First-principles data

When atomic fluorine adsorbed on the (111) surface of Rh (space group #225) (unreconstructed vicinal (332), close-packed B-type steps (triangular microfacet), terrace width 12.3 Å, one F per 8.0 Å of step length, F at a step site bound to 1 step-edge Rh) is calculated with PBEsol (remark: not checked against measurements; on a coarse k-mesh; may be a saddle), the relative energy (lowest-energy step site set to zero) is 0.17 eV.